First-principles data

At the HSE06 hybrid DFT level, the Mg–S complex (Mg_{C}–S_{C}) in carbon [Fd3̄m] (charge +1, spin 1/2, about C3v symmetry, nucleus: C with 4 C at 1.54 to 1.57 Å, 2.55 Å from the atom with the most spin, mean of 3 alike) shows a principal ¹³C hyperfine coupling constant of smallest magnitude of 10.2 MHz, a middle principal component of the carbon-13 HFC tensor (ordered by magnitude) of 10.5 MHz, a ¹³C hyperfine tensor eigenvalue with the largest absolute value of 12.4 MHz and a core-polarization contribution to the ¹³C isotropic hyperfine coupling constant of -0.39 MHz.